PBEsol gives a P atom occupying an O lattice site in rutile germanium dioxide in P4_2/mnm, no. 136 (1 in 16) a unit-cell edge length a of 4.564 Å, a c-axis lattice parameter of 2.936 Å, a mean dopant–neighbour distance over the 3 closest atoms of 2.185 Å and a volume change per atom of 7.928 %.